amorphous In-Ga-Zn oxide (In:Ga:Zn = 1:3:6), O atom (bonded to 1 In, 1 Ga and 2 Zn; 2.61 Å from the defect) at an O vacancy holding one H (charge +1; as H on metal; the missing O was bonded to 1 In, 2 Ga and 1 Zn; nearest metals Ga at 1.8 Å, Zn at 1.9 Å, In at 2.6 Å, Ga at 2.9 Å and Ga at 3.3 Å) | r2SCAN (remark: not checked against measurements; a learned potential made the glass; includes a lasting rearrangement of the glass; without the cell's charged background, about 0.2 eV higher per unit of positive charge; with the core hole its sign may differ) | initial-state O 1s binding-energy shift (relative to its element's mean in the defect-free film): -0.37 eV | initial-state O 1s binding-energy shift (relative to the same atom without the defect): -0.23 eV